1. zinc-blende Si0.5Ge0.5, substitutional P impurity at the Ge site adjacent to a substitutional P impurity at the Si site, an ordered alloy, charge +1, spin 1/2, about C3v symmetry, nucleus: Ge with 1 P at 2.38 Å and 3 Si at 2.39 to 2.41 Å, 2.38 Å from the atom with the most spin, mean of 3 alike: r2SCAN on HSE06 geometries (remark: the isotropic part lacks core polarization) isotropic ⁷³Ge hyperfine coupling a 0.50 MHz, axial ⁷³Ge hyperfine coupling b (A∥ = a + 2b) -0.69 MHz